DFT results

the dissociation of adsorbed SiBr₃ into adsorbed SiBr₂ and Br on W(110) was studied in rev-vdW-DF2 (remark: a reactant or product has no intact minimum; further bonds break past the saddle), where its Si-Br distance in the transition state (breaking bond) equals 2.50 Å, its magnitude of the transition state's imaginary frequency (rigid slab) equals 23 cm-1, its net Bader charge on the adsorbate in the transition state equals -0.56 e and its zero-point correction to the forward barrier equals -0.01 eV. Within rev-vdW-DF2, SiH₂Br₂(a) → SiH₂Br(a) + Br(a) on the Si-terminated (112) face of the tetragonal polymorph of WSi₂ is found to have a Si-Br distance in the transition state (breaking bond) of 2.40 Å, a magnitude of the transition state's imaginary frequency (rigid slab) of 93 cm-1, a net Bader charge on the adsorbate in the transition state of -0.10 e and a zero-point correction to the forward barrier of -0.03 eV. Within rev-vdW-DF2, SiHBr₂_ads → SiHBr_ads + Br_ads on silicon-terminated TiSi₂(111) with the C54 structure (remark: the saddle has no imaginary mode on a rigid slab) is found to have a Si-Br distance in the transition state (breaking bond) of 3.65 Å, a net Bader charge on the adsorbate in the transition state of -0.74 e and a zero-point correction to the forward barrier of -0.02 eV. Within rev-vdW-DF2, SiBrN(CH₃)₂(a) → SiN(CH₃)₂(a) + Br(a) on the Si-terminated (112) face of the tetragonal polymorph of MoSi₂ is found to have a Si-Br distance in the transition state (breaking bond) of 2.50 Å, a magnitude of the transition state's imaginary frequency (rigid slab) of 50 cm-1, a net Bader charge on the adsorbate in the transition state of -0.57 e and a zero-point correction to the forward barrier of -0.02 eV.